| formula | system | method | remark | ΔE_B(Ru 3d5/2) relative to the substrate line [eV] |
|---|---|---|---|---|
| clean RuAl(110) | surface Ru atom (bonded to 6 Al and 4 Ru, and to Cl of the adsorbate; level with the adsorbate-free surface's top heavy atom; one of 4 alike) beside intact adsorbed TiCl4, areal coverage of 1.00 per square nanometer | PBEsol ΔSCF on r2SCAN+rVV10 geometries | its lab check passed, but had no case like this; partly dissociated, with a bond stretched by over 18%; at best metastable, as a reacted form is lower | -0.04 |